We ran PET-MAD-S 1.6+D3(BJ) (machine-learned potential) on trigonal Hf2SnO6 (space group No. 164) (at p = 5 GPa) and found that its cell volume per atom is 11 A^3/atom.

When GeCr2SiTe6 (space group R3) is calculated with DFT-LDA, the cell volume per atom is 26 A^3/atom.